| compound | space group | system | method | remark | result |
|---|---|---|---|---|---|
| rhombohedral Ag$_3$Mg$_3$Pt$_2$ | R$\bar{3}$m | 1 + 1 superlattice | DFT-PBEsol | - | power reflection coefficient at 589 nm 60.35 %; refractive index at 589 nm 2.157; imaginary part of the refractive index at 589 nm 3.434; imaginary part of the refractive index at 193 nm 1.481 |
| Pb2CdSnSe2S2 | P2/m | 2 + 2 superlattice | DFT (LDA) | doubtful: it includes the strain energy of another functional's geometry | heat of formation -0.6 eV per atom |
| monoclinic Ba$_2$SbSnAs | P2$_1$/m | - | DFT-r2SCAN | - | mass density 5.000 g/cc; average nearest-neighbor distance 2.938 Å; length of lattice vector b 4.668 Å; conventional unit cell angle β 108.2 degrees; mean nearest-neighbour distance of As 2.683 Å |
| tetragonal PbCdP$_2$ | I$\bar{4}$2d | - | M06-SX | - | calculated bandgap energy 0.2 eV |
| orthorhombic InCuAu$_4$ | Cmmm | - | DFT-r2SCAN | - | heat of formation -0.1 eV per atom |
| hexagonal TiZrTe$_2$ | P$\bar{6}$m2 | 1 + 1 superlattice | DFT (LDA) | - | average volume per atom 22 Å³/atom |
| Ta2NbMo3 | R-3m | - | PET-OMAD-S (machine-learned potential) | - | average volume per atom 17 Å³/atom |
| orthorhombic CoPt$_2$W | Ama2 | - | DFT-PBEsol | - | heat of formation -0.2 eV per atom |